Computed values

Compound & Space group & System & Method & Remark & Result \\
\hline
Co$_4$Ni$_2$Pt$_3$Cu & Cm, #8 & - & EAM (force field) & - & V/N 11.9 Å^3/atom \\
Ti3Au4 & I4/mmm & - & PET-OMat-S (machine-learned potential) & without LO-TO splitting & highest Γ-point phonon frequency 278 1/cm \\
Sr$_2$AgSn$_5$ & I4mm, #107 & neutral interstitial H atom, 32-atom host supercell & r²SCAN+D3(BJ) & - & DOS within ~0.4 eV of E$_F$ 0.366 states/eV per atom \\
La2Rh2Au & P2/m & - & DFT-PBEsol & - & Θ$_D$ (elastic) 182.1 K \\
CsVSe$_3$(110) surface & C222$_1$, #20 & film thickness 6.5 Å & HISS & - & ionisation energy 4.28 eV \\
Ga$_3$Bi(0001) surface & P6$_3$/mmc, #194 & film thickness 9.2 Å & DFT-r2SCAN & doubtful & DOS within ~0.2 eV of E$_F$ 0.312 states/eV per atom \\
TiW$_2$(110) surface & I4/mmm, #139 & film thickness 11.1 Å & TASK & - & workfunction 4.51 eV \\
Be$_{25}$As$_2$Te$_{27}$ & Imm2, #44 & dopants close together & DFT-r2SCAN & - & calculated maximum bandgap in the neighbourhood of the Fermi energy 0.617 eV; calculated gap between the highest occupied and lowest unoccupied levels 0.617 eV \\
Y$_4$N$_3$(11-20) surface & R-3m, #166 & film thickness 6.9 Å & r²SCAN+D3(BJ)-ATM & doubtful: it includes the strain energy of another functional's geometry & surface energy γ 1.92 J m-2 \\
Ba3Pd2Ge4 & C2/m & (110) surface, 11.9 Å film & DFT-HSE06 & - & calculated E$_{gap}$ 0.00 eV \\
InNbO4 & P2/c & Ag substituting for In, 25% Ag & TASK & - & maximum spin magnetic moment on a single atom 0.784 Bohr magnetons \\
Fe$_2$Co$_3$Ni$_3$ & P-1, #2 & Pt dopant on a Fe site, substitution level 1/8 & DFT-PBEsol & - & lattice constant a 2.467 Å; unit-cell parameter b 4.308 Å; cell parameter along the c axis 8.208 Å; average distance from the impurity site to the 12 nearest atoms 2.523 Å; relative variation of the volume per atom 1.573 % \\